Calculated properties

- unsupported (001) nanosheet comprising 6 cationic layers of m-Hf$_{0.5}$Zr$_{0.5}$O$_2$ (P21/c), Hf and Zr in alternate planes, 2×1 cell, bare, doped with 1 Ce for Hf per 53 Å² cell, dopants in the second cation layer at the face with the lower vacuum level before doping: one-shot HSE06 on r2SCAN+rVV10 orbitals and geometries (remark: not checked against measurements) ΔE$_{sol}$ per Ce, C1 CeO$_2$ → m-HfO$_2$ 0.517 eV per Ce
- 4H-SiC (P6$_3$mc), $\mathrm{O_{C}}$-$\mathrm{Al_{Si}}$, 4H polytype, charge 0, spin 1/2, on the hexagonal site of C and the quasi-cubic site of Si, about C1 symmetry, nucleus: C with 4 Si at 1.87 to 1.89 Å, 4.6 Å from the atom with the most spin: DD-PBE0 on HSE06 geometries isotropic ¹³C hyperfine coupling constant 19.8 MHz, axial component b of the carbon-13 hyperfine tensor (A∥ = a + 2b) 1.59 MHz, N↑ − N↓ in the atom's Voronoi cell 0.017 electrons
- zinc-blende GaSb (F-43m), vacancy of Sb next to interstitial H, charge 0, Cs symmetry, local vibrational mode: the 3rd highest of 3, a bend or wag of H across its bond to Ga: PBEsol at r2SCAN's lattice harmonic vibrational frequency (64-site supercell, single k-point) 414 1/cm
- α-Al$_2$O$_3$ (0001) (hydroxylated, bridging OH: 15.3 nm⁻²), Co atom (in a molecule with no bond to the surface; bonded to 7 C) of intact adsorbed CoCp(CO)2, at a coverage of 0.73/nm²: HSE06 ΔSCF on r2SCAN+rVV10 geometries (remark: not checked against measurements; less sure for a transition metal in a compound) Co 2p3/2 XPS binding-energy shift relative to the Co with 7 C neighbours in gas-phase CoCp(CO)2 -0.71 eV
- two-HF cleavage of the B-O bond of the BSG cluster B(OH)F-OSi(OH)$_3$, aqueous phase, 1 M pre-complexed etchant, +3 explicit H2O, associative route: LC-ωPBE-D3(BJ)/SMD//B3LYP-D4 (remark: this method missed its lab check; no saddle was found, so a constrained structure stands in for it) free energy of the second transition state (B–O bond breaking and 3 hydrogen transfers) with respect to the isolated reactants at 25 °C 37.5 kJ/mol
- amorphous In-Ga-Zn oxide (In:Ga:Zn = 2:3:1), O atom (bonded to 1 In and 2 Ga; 3.61 Å from the defect) at an O vacancy holding one H (charge -1; as H on metal; the missing O was bonded to 2 In and 2 Ga; nearest metals Ga at 1.8 Å, In at 2.4 Å, Ga at 2.5 Å, In at 3.1 Å and In at 3.3 Å): DFT (r2SCAN) (remark: such values missed their lab check; a learned potential made the glass; it may ionize in a larger cell; metals trap two of the electrons, and in HSE06 such forms are almost never as stable as charge +1) ¹⁷O QCC (C_Q) 5.47 MHz, electric-field-gradient (EFG) asymmetry η 0.61
- antipolar o-HfO$_2$ (Pbca) with 3.12% of cation sites occupied by Ca and 6.25% by Ta, zero pressure, one Hf$_{29}$Ta$_2$CaO$_{64}$ SQS: DFT-PBEsol (remark: not checked against measurements) relative energy with respect to the ferroelectric Pca2_1 phase -16.7 meV per formula unit
- a 3-layer stack of α-In2Se3-type Ga2Se3 (fourfold side up) in AcBbA BaCcB CbAaC stacking, sites lettered from the bottom, anions in capitals: r2SCAN+rVV10 (remark: not checked against measurements) magnitude of ΔV across a lone α-In$_2$Se$_3$-type Ga$_2$Se$_3$ layer on this lattice 1.285 V
- RhSi (Pnma), Ni on Rh's site, rich limits set by the pure elements or spontaneous vacancies, ignoring other compounds: RPBE on r2SCAN geometries (remark: not checked against measurements) heat of solution of bulk nickel at the Rh-rich limit 0.70 eV, heat of solution of bulk nickel at the Si-rich limit -0.88 eV
- HBr on hydroxylated monoclinic ZrO$_2$(001) with 7.5 bridging OH per nm², coverage 0.93 per nm², reacted: split into Br (on Zr) and H (on O), 1 Br-H bond opened: RPBE-D3//r2SCAN+rVV10 (remark: not checked against measurements; other products may be lower) reactive adsorption energy from the gas (negative if exothermic) -1.26 eV
- post-reaction adduct of the vapor-phase protonolysis RhF$_6$ + CH$_3$C(O)OH → Rh(CH$_3$C(O)O)F$_5$ + HF, quartet PES: ωB97X-D3(BJ) Rh–F distance (bond broken in the reaction) 3.75 Å, Rh-F MBO (bond broken on reaction) 0.00, H–O distance (bond broken in the reaction) 2.96 Å, H-O MBO (bond broken on reaction) 0.00, Rh–O distance (bond formed in the reaction) 2.04 Å, Mayer bond order of the Rh–O bond formed in the reaction 0.48
- amorphous multicomponent oxide with In, Ga and Zn cations in a mole ratio of 10:1:1, O atom (neighbours Zn at 1.88 Å (which has 3 O), In at 2.18 Å (5 O), In at 2.29 Å (6 O), In at 2.36 Å (6 O); 2.85 Å from the defect) at an O vacancy (charge +2; the missing O was bonded to 2 In and 1 Zn; nearest metals In at 2.4 Å, Zn at 2.5 Å, In at 2.6 Å, In at 3.3 Å and In at 3.6 Å), broadening of 1 eV, energy axis shifted so the ZnO peak matches experiment: r2SCAN with a full core hole (remark: such values missed their lab check; a learned potential made the glass; the structure isn't a minimum in HSE06; includes a lasting rearrangement of the glass) O K-edge onset energy (σ = 0.25 Mb) 530.94 eV, O K-edge XAS centroid (528–548 eV) 538.18 eV, O K-edge XAS peak position (1st of 2 peaks) 533.6 eV, energy of the 2nd of 2 peaks in the O K-edge XANES 538.0 eV
- reaction SiH2I2* → SiHI2* + H* on Si-terminated IrSi(011) (axes b < a < c) precovered with 2.5 CH2CHCH2 per nm², periodic surface cell of 1.57 square nanometres: RPBE//rev-vdW-DF2 (remark: it may split as it lands; the reactant is unbound in this method, so this means little) forward activation barrier from the adsorbed reactant 0.84 eV
- rock-salt MgO with 2 Ga for Mg and 1 Mg vacancy in 16 formula units, lowest arrangement found, stress-free, space group I4/mmm, pseudocubic axes a ≤ b ≤ c: PBEsol on r2SCAN+rVV10 geometries (remark: not checked against measurements) site-averaged aa component of the O Born effective charge tensor -1.97 e, mean Born effective charge Z*$_{bb}$ of O -1.97 e, site-averaged BEC of O along c -2.01 e
- α-quartz SiO$_2$ (P3$_2$21), $\mathrm{C_{Si}}$-$\mathrm{Al_{Si}}$, total spin moment of 1 μB in the 0 charge state and 0 μB in the -1 charge state: hybrid DFT (HSE06) generalised configuration coordinate offset ΔQ between the 0 and -1 charge states 5.91 amu^½ Å, largest atom displacement on changing charge state, 0/-1 0.68 Å
- extra Mn atom in porous organosilicate glass (SiCOH) with two methyl groups to three Si, charge state q = 0, lowest-energy site per supercell, averaged over supercells: r2SCAN+rVV10 on r2SCAN geometries (remark: not checked against measurements; the glass is a bond-switching model) E$_{sol}$ vs. bulk Mn 2.28 eV, E$_{sol}$ (ref. free Mn atom) -1.17 eV
- Ti(CH3)Cl3 adsorbed on Al-terminated γ-TiAl(110) precovered with 6.6 C2H5 per nm², periodic surface cell of 1.37 square nanometres: rev-vdW-DF2 (remark: the surface itself rearranges; an adsorbed state may be short-lived; may include a further rebuilding of the surface) adsorbate Ti–C bond length 2.05 Å, adsorbate C–H bond length 1.10 Å, longest Ti-Cl bond length in the adsorbate 2.21 Å
- the second transition state in the aqueous cleavage of the Ge-O bond of Ge(GeH3)2(OH)-OGeH3 (a cluster model of germanium's native oxide) by acid hydrolysis with H3O⁺, 3 further explicit waters, etchant at 1 mol/L, associative path; at this point: Ge-O breaks and H transfer: B3LYP-D4/C-PCM distance between the central Ge and the leaving O 2.660 Å, modulus of the imaginary frequency ω$_i$ 549 1/cm
- amorphous multicomponent oxide with In, Ga and Zn cations in a mole ratio of 1:1:4, Zn atom (bonded to 5 O; to 4 O without the defect; 3.72 Å from the defect) at interstitial H (charge +1; as a hydroxyl; nearest metals Zn at 2.4 Å, Ga at 2.4 Å, Zn at 2.6 Å, In at 2.7 Å and Ga at 2.8 Å): LAK on r2SCAN geometries (remark: such values missed their lab check; a learned potential made the glass; includes a lasting rearrangement of the glass) C_Q(⁶⁷Zn) 7.8 MHz
- C at a subsurface interstitial site of Al-terminated Al$_3$Ti(110), C: 1.4 at./nm², strongest-binding site 2.15–5 Å deep: rev-vdW-DF2 height of C relative to the top atomic plane of the clean surface -5.30 Å, distance from the carbon atom to its nearest aluminum neighbor 2.00 Å, distance from the carbon atom to its nearest titanium neighbor 2.01 Å, partial charge on C from Bader analysis -2.74 e
- Ru (P63/mmc), cleavage through a sheet of In on Ru sites in the (0001) plane, 3.95 In per nm² or 1 per 4 primitive cells of the plane, neutral cell, cut between atomic planes 2.13 Å apart: r2SCAN+rVV10 on r2SCAN geometries (remark: the same calculation in r2SCAN missed its lab check; r2SCAN probably overstates the clean faces' magnetism) E$_{seg}$ per In atom (bulk → relaxed cleavage surface, negative values weaken cohesion) -2.39 eV, relaxed (W$_{sep}$ − W$_{sep}$,pure)/W$_{sep}$,pure -23.2 %
- polar orthorhombic (Pca21) Hf$_{0.5}$Zr$_{0.5}$O$_2$ with La on 3.12% of the cation sites and H on 1.56% of the anion sites, zero pressure, one Zr$_{16}$Hf$_{15}$LaO$_{63}$H SQS: r2SCAN+rVV10 theoretical density 8.111 g cm⁻³, effective polar-mode frequency 309 1/cm
- distorted cubic TaN(100) without adsorbates, intact adsorbed TiCl4, at a coverage of 0.65/nm²: r2SCAN on r2SCAN+rVV10 geometries (remark: the thin slab distorts; the surface is metastable, as it has a lower form) work function with the adsorbate present 3.81 eV
- β-Si$_3$N$_4$(0001) with NH$_2$ at 6.0 × 10¹⁴ cm⁻² and NH at 6.0 × 10¹⁴ cm⁻², reaction N-GaEt2* + NH3 + NH3 → N-GaEt(NH2)* + C2H6 + NH3 (co-reactant's ligand exchange; following N-H* + GaEt3 → N-GaEt2* + C2H6; the grafted Ga is bonded to one N and one NH2 of the surface), computational cell spanning 1.50 nm^2: r2SCAN+rVV10 (remark: other bonds change too) slab HOMO energy vs. vacuum after reaction (any gas-phase product removed) -4.27 eV, post-reaction slab LUMO (vs. vacuum, any volatile product removed) -0.70 eV, post-step minus pre-step surface dipole moment per cell (outward positive, any released gas excluded) 0.27 e Å
- Ti (P6$_3$/mmc), Ru substituting for Ti at the unstable stacking fault for 1/3[-12-10] slip on (10-10): DFT (r2SCAN) (remark: not checked against measurements; a lower structure may be missing; this method probably overstates the magnetism) segregation energy at the site closest to the fault plane (negative = bound) -0.373 eV, E$_{seg}$ at the most stable site near the fault, negative for binding -0.656 eV
- amorphous multicomponent oxide with In, Ga and Zn cations in a mole ratio of 1:3:2, O atom (bonded to 2 Ga and 2 Zn; 2.78 Å from the defect) at an O vacancy (charge 0; the missing O was bonded to 1 In and 2 Ga; nearest metals Ga at 1.8 Å, In at 1.8 Å, Ga at 2.8 Å, Ga at 3.3 Å and Zn at 3.3 Å): LAK on r2SCAN geometries (remark: such values missed their lab check; a learned potential made the glass) ¹⁷O QCC (C_Q) 2.67 MHz
- fluorinated monoclinic HfO2(001), with 7.6 bridging F per nm², then modified (O replaced by 2 F: 0.9 per nm²), recoil ejection of HfF from the surface, kick along the outward normal to the group HfF as a whole with ligands that it shared with its neighbours, which has 5 Hf-O, 1 Hf-F and 1 F-Hf bonds to the surface and whose Hf lies 2.23 Å below the highest atom, 1.06 nm² cell at 0 K: DFT (r2SCAN) average Bader charge on the bonded F neighbours prior to recoil -0.74 e, average Bader charge on the bonded Hf neighbours prior to recoil 2.74 e, average Bader charge on the bonded O neighbours prior to recoil -1.29 e
- Hf(NEtMe)4 adsorbed on hydroxylated β-Ga2O3(010), with 5.8 terminal OH and 5.8 bridging OH per nm², coverage 0.49 per nm², reacted: HfC12H34N4 (with H2 from the surface, on O): rev-vdW-DF2//r2SCAN+rVV10 (remark: not checked against measurements; other products may be lower) reactive adsorption energy from the gas (negative if exothermic) -2.64 eV
- perovskite CaTiO3 with 1 Bi for Ca and 1 Sc for Ti in 8 formula units, one quasi-random cell, stress-free, space group P1, pseudocubic axes a ≤ b ≤ c, single domain at 0 K and fixed strain: DFT-PBEsol (remark: the same calculation in r2SCAN+rVV10 missed its lab check; the perovskite cell's tilts and polarity may come from its cation order; functionals disagree on how polar it is; the cell is polar, so this may be a frozen ferroelectric's response; r2SCAN+rVV10 overestimates undoped CaTiO3's permittivity) lowest principal value of the static dielectric constant κ 94.5, middle eigenvalue of the static dielectric tensor 126, largest principal component of the total (electronic + ionic) static dielectric tensor 144
- amorphous multicomponent oxide with In, Ga and Zn cations in a mole ratio of 3:1:1, O atom (bonded to 2 In and 2 Ga; 2.52 Å from the defect) at an O vacancy holding two H (charge 0; as two H on metals; the missing O was bonded to 1 In and 2 Ga; nearest metals Ga at 2.0 Å, Ga at 2.2 Å, In at 2.7 Å, In at 3.4 Å and In at 3.6 Å): DFT (r2SCAN) (remark: not checked against measurements; a learned potential made the glass; with the core hole its sign may differ) initial-state O 1s core-level binding energy shift relative to the O average in the defect-free film 0.73 eV, initial-state ΔBE(O 1s) vs. the same atom without the defect 0.39 eV
- amorphous multicomponent oxide with In, Ga and Zn cations in a mole ratio of 5:1:6, Zn atom (bonded to 4 O at 1.97 to 2.01 Å), undefected host, quenched structure no. 6: LAK on r2SCAN geometries (remark: such values missed their lab check; a learned potential made the glass) C_Q(⁶⁷Zn) 14.9 MHz
- the gas-phase protolysis SiClF(CH3)2 + HF → SiClF2CH3 + CH4: transition-state theory with Eckart tunneling on ωB97M-V//ωB97X-D3(BJ) (remark: this method missed its lab check on rates) log10 of the per-collision reaction probability at 100 °C in the high-pressure limit -23.8, log10 of the per-collision reaction probability at 200 °C in the high-pressure limit -19.8, log10 of the per-collision reaction probability at 300 °C in the high-pressure limit -17.1, log10 of the per-collision reaction probability at 400 °C in the high-pressure limit -15.2